{"compound": "Cd2Hg2BeTe5", "space_group": "R3m", "method": "PBE", "heat of formation [eV per atom]": -0.25}
{"compound": "PtMnCsF5", "space_group": "Imma", "method": "PBE+U", "heat of formation [eV per atom]": -2.42}
{"compound": "CuLiH2", "space_group": "P63/mmc", "method": "r²SCAN+D3(BJ)", "remark": "doubtful: it includes the strain energy of another functional's geometry", "heat of formation [eV per atom]": -0.07}
{"compound": "Sr3O2Se", "space_group": "I4/mmm", "method": "PBEsol", "heat of formation [eV per atom]": -2.28}